formula; case; theory; remark; result
α-quartz SiO₂(0001) with 9.7 OH per nm², all in geminal Si(OH)2 pairs; etch step (*O)2SiF2 + HF(g) + NH3(g) → (*O)SiF3 + *OH + NH3(g) (HF breaking the Si-O back bond, with NH3 as the proton's relay), cell area 1.44 nm²; ωB97M-V//r²SCAN+rVV10; "r2SCAN+rVV10 missed its lab check on barriers; a barrierless path may exist; a higher saddle may lie on the way; the saddle covers only a later part of the step"; "energy barrier from the adsorbed state 0.99 eV; transition-state energy relative to the separated reactants -0.35 eV"
H-saturated Ge(100)-(2×1) dimer surface, one H per dimer atom; reaction Ge-H* + SiH2Cl2 → Ge-Cl* + SiH3Cl (ligand's swap with surface hydrogen), surface supercell of 1.28 nm²; r²SCAN+rVV10; not checked against measurements; "energy barrier measured from the adsorbed state 1.34 eV; transition-state energy relative to the separated reactants 1.05 eV; reverse activation energy from the adsorbed products 1.15 eV; E_a,overall incl. desorption (largest energy increase from any state to a later one) 1.34 eV"